Within DFT-r2SCAN, Hf0.5Zr0.5O2:(Sr,Nb) in the polar Pca2₁ phase, on 6.25% and 12.5% of cation sites respectively (no applied stress, one quasirandom Hf13Zr13Nb4Sr2O64 supercell, lowest-energy route found for polarity inversion of 32 f.u., path unconstrained) (remark: not checked against measurements; its saddle is one of uniform reversal) is found to have a switching barrier of 24.7 meV per formula unit.
CH3 adsorbed on Si-terminated PtSi(011) (axes b < a < c) precovered with 3.8 CH2CHCH2 per nm² (in-plane cell area 1.58 nm²) was studied in RPBE//rev-vdW-DF2 (remark: the same calculation in rev-vdW-DF2 missed its lab check on clean surfaces), where its adsorption energy (negative if bound) equals -2.25 eV and its change in adsorption energy from the clean surface (positive if weaker) equals 0.40 eV.